Simulation summary

crystal & symmetry & case & method & ΔH$_f$ [eV per atom] \\
\hline
ordered Mg$_{0.25}$Hg$_{0.5}$Zn$_{0.25}$Te & R3m & R3m ordering, 30% unlike pairs & DFT-PBEsol & -0.36 \\